PET-OMAD-S (machine-learned potential) gives Ga₂AlSbAs₂ [P3m1] a formation energy of -0.22 eV/atom.
DFT (PBE) predicts that RuCuAl₄ [P4/mmm] (remark: doubtful: it includes the strain energy of another functional's geometry) has a formation energy of -0.27 eV/atom.